{"formula": "Rh2ZnAl", "sg": "No. 225", "case": "+2% uniaxial strain along [001], other dimensions held", "xc": "hybrid DFT (HSE06)", "remark": "without LO-TO splitting", "maximum zone-center phonon frequency (no LO-TO splitting) [cm-1]": 290}
{"formula": "In4As3Sb", "sg": "No. 160", "xc": "DFT (LDA)", "remark": "without LO-TO splitting", "maximum zone-center phonon frequency (no LO-TO splitting) [cm-1]": 220}